First-principles data

alpha-Al2O3 (R-3c), La_Al-C_Al associate, charge +1, atom: C with 3 O at 1.29 to 1.30 Å and 1 La at 3.26 Å, part of the defect / HSE06 ΔSCF on r2SCAN geometries (remark: such values missed their lab check) / core-level C 1s binding-energy shift (relative to C on Al's site at charge +1) -0.06 eV
clean TiN(100), C atom (bonded to H and 2 C; one of 3 alike) of intact adsorbed MgCp2, coverage 0.86 per nm² / PBEsol ΔSCF on r2SCAN+rVV10 geometries (remark: not checked against measurements; partly dissociated, with a bond stretched by over 18%) / core-level C 1s binding-energy shift (relative to C bonded to H, 2 C and Mg in gaseous MgCp2, after adding the adsorbate-free surface's work function) -2.41 eV
bare Cu(111), C atom (in C8H13Pt; bonded to 3 C and Pt) of the adsorbed product of the step Pt(MeCp)Me3 → Pt(MeCp)Me2* + Me*, coverage 1.14 per nm² / r2SCAN ΔSCF on r2SCAN+rVV10 geometries (remark: not checked against measurements; the product may have lower forms) / core-level C 1s binding-energy shift (relative to C bonded to 3 C and Pt in gaseous Pt(MeCp)Me3, after adding the adsorbate-free surface's work function) -0.71 eV / initial-state part of the C 1s shift (relative to C bonded to 3 C and Pt in gaseous Pt(MeCp)Me3, after adding the adsorbate-free surface's work function) 1.30 eV / final-state (screening) part of the C 1s shift (relative to C bonded to 3 C and Pt in gaseous Pt(MeCp)Me3, after adding the adsorbate-free surface's work function) -2.01 eV
a-SiO2 with F coverage of 4.1 nm⁻², C atom (bonded to 2 H, N and C; one of 4 alike) of intact adsorbed Hf(NEtMe)4, coverage 0.69 per nm² / HSE06 ΔSCF on r2SCAN+rVV10 geometries (remark: not checked against measurements; one small patch, and a learned potential made the glass; the surface is metastable, as it has a lower form) / core-level C 1s binding-energy shift (relative to C bonded to 2 H, N and C in gaseous Hf(NEtMe)4) 0.49 eV
clean GaN(10-10), C atom (bonded to H, 2 C and Co; one of 5 alike) of intact adsorbed CoCp(CO)2, coverage 1.01 per nm² / PBEsol ΔSCF on r2SCAN+rVV10 geometries (remark: not checked against measurements) / core-level C 1s binding-energy shift (relative to C bonded to H, 2 C and Co in gaseous CoCp(CO)2) -0.82 eV
bare Si0.5Ge0.5(100), with buckled dimers (p(2×2)), C atom (bonded to 2 H, C and Zn; one of 2 alike) of intact adsorbed ZnEt2, coverage 0.82 per nm² / PBEsol ΔSCF on r2SCAN+rVV10 geometries (remark: not checked against measurements; one random arrangement of the alloy; at best metastable, as a reacted form is lower) / core-level C 1s binding-energy shift (relative to C bonded to 2 H, C and Zn in gaseous ZnEt2) -1.67 eV
pristine C54 TiSi2(001), C atom (bonded to H, 2 C and Hf, and to Ti of the surface) of intact adsorbed HfCp(NMe2)3, coverage 0.64 per nm² / r2SCAN ΔSCF on r2SCAN+rVV10 geometries (remark: not checked against measurements; the thin slab distorts; the surface is metastable, as it has a lower form; partly dissociated, with a bond stretched by over 18%; at best metastable, as a reacted form is lower) / core-level C 1s binding-energy shift (relative to C bonded to H, 2 C and Hf in gaseous HfCp(NMe2)3, after adding the adsorbate-free surface's work function) -1.81 eV / initial-state part of the C 1s shift (relative to C bonded to H, 2 C and Hf in gaseous HfCp(NMe2)3, after adding the adsorbate-free surface's work function) 0.85 eV / final-state (screening) part of the C 1s shift (relative to C bonded to H, 2 C and Hf in gaseous HfCp(NMe2)3, after adding the adsorbate-free surface's work function) -2.66 eV
bare β-Si3N4(0001), C atom (bonded to 2 F and C) of intact adsorbed hexafluorobutadiene, coverage 0.67 per nm² / PBEsol ΔSCF on r2SCAN+rVV10 geometries (remark: not checked against measurements; the surface is metastable, as it has a lower form; at best metastable, as a reacted form is lower; less sure, as electrons probably drifted into a level that the hole pulls down) / core-level C 1s binding-energy shift (relative to C bonded to 2 F and C in gaseous C4F6) 0.27 eV
bare Pt(111), C atom (in C3H9Si; bonded to 3 H and Si; one of 3 alike) of the adsorbed product of the step SiHMe3 → SiMe3* + H*, coverage 0.94 per nm² / PBEsol ΔSCF on r2SCAN+rVV10 geometries (remark: not checked against measurements; the program warned about the relaxation's electronic state; the product may have lower forms) / core-level C 1s binding-energy shift (relative to C bonded to 3 H and Si in gaseous SiHMe3, after adding the adsorbate-free surface's work function) -1.26 eV
SiO2 on (1-100) 4H-SiC, C atom (bonded to 4 Si at 1.87 to 1.89 Å; 3.2 Å from the defect's centre; 3.7 Å into the 4H-SiC from the interface) at a C vacancy (charge 0; 5.6 Å into the 4H-SiC from the interface) in a stack / HSE06 ΔSCF (remark: atoms' shifts narrowly missed their lab check; one small model of the interface) / core-level C 1s binding-energy shift (relative to the mean line inside the 4H-SiC without the defect) -0.11 eV
uncovered (111) face of iridium, C atom (in C5H7CuO2; bonded to O and 2 C; one of 2 alike) of the adsorbed product of the step Cu(acac)2 → Cu(acac)* + acac*, coverage 0.98 per nm² / RPBE ΔSCF on r2SCAN+rVV10 geometries (remark: not checked against measurements; the product may have lower forms; a charge-transfer final state, so the main line may lie higher) / core-level C 1s binding-energy shift (relative to C bonded to 4 H in gaseous CH4, after adding the adsorbate-free surface's work function) 0.40 eV
Ru(0001) with one hcp-bound O atom per four top-layer Ru atoms (2×2 periodicity), C atom (bonded to H, 2 C and Ni; one of 4 alike) of intact adsorbed NiCp2, coverage 0.99 per nm² / RPBE ΔSCF on r2SCAN+rVV10 geometries (remark: not checked against measurements; partly dissociated, with a bond stretched by over 18%) / core-level C 1s binding-energy shift (relative to C bonded to 4 H in gaseous CH4, after adding the adsorbate-free surface's work function) -2.21 eV
wurtzite AlN, Zr_Al-C_N associate, charge 0, atom: C with 3 Al at 1.92 Å and 1 Zr at 2.04 Å, part of the defect / HSE06 ΔSCF on r2SCAN geometries (remark: such values missed their lab check) / core-level C 1s binding-energy shift (relative to C on N's site at charge -1) 1.00 eV
Mo(110)-(2×1) with 0.5 ML of O in threefold hollow sites, C atom (bonded to 2 H and 2 C; one of 2 alike) of intact adsorbed BuNH2, coverage 0.89 per nm² / r2SCAN ΔSCF on r2SCAN+rVV10 geometries (remark: not checked against measurements; the hole is probably overscreened in this small cell) / core-level C 1s binding-energy shift (relative to C bonded to 2 H and 2 C in gaseous BuNH2, a mean over 2 such atoms, after adding the adsorbate-free surface's work function) -0.29 eV / final-state (screening) part of the C 1s shift (relative to C bonded to 2 H and 2 C in gaseous BuNH2, a mean over 2 such atoms, after adding the adsorbate-free surface's work function) -1.46 eV
amorphous HfO2 with 6.7 OH groups/nm², C atom (in C6H16HfN2; bonded to 2 H, N and C; one of 2 alike) of the adsorbed product of the step O-H* + O-Hf(NEtMe)3* → (O)2Hf(NEtMe)2* + HNEtMe (earlier: Hf(NEtMe)4 binds at O-H and loses NEtMe as HNEtMe), coverage 0.84 per nm² / HSE06 ΔSCF on r2SCAN+rVV10 geometries (remark: not checked against measurements; one small patch, and a learned potential made the glass; the product may have lower forms) / core-level C 1s binding-energy shift (relative to C bonded to 2 H, N and C in gaseous Hf(NEtMe)4) -0.71 eV
uncovered (110) face of tantalum, C atom (in C2H6N; bonded to 3 H and N; one of 2 alike) of the adsorbed product of the step Hf(NMe2)4 → Hf(NMe2)3* + NMe2*, coverage 0.81 per nm² / RPBE ΔSCF on r2SCAN+rVV10 geometries (remark: not checked against measurements; the product may have lower forms) / core-level C 1s binding-energy shift (relative to C bonded to 3 H and N in gaseous Hf(NMe2)4, a mean over 8 such atoms, after adding the adsorbate-free surface's work function) -0.76 eV